Computed values

Measurements on CeC2 (I4/mmm) find an ordered moment of 1.74 μB (tetragonal, for Ce, 4.2 K). With rev-vdW-DF2, we obtain for CaC2-type CeC2 a spin contribution to the Ce magnetic moment of 0.00 μB.